{"formula": "MoB2", "sg": "P6_3/mmc", "case": "pressurized to 8 GPa", "xc": "PW91", "density of states within about 0.4 eV of the Fermi level [states/eV per atom]": 0.287}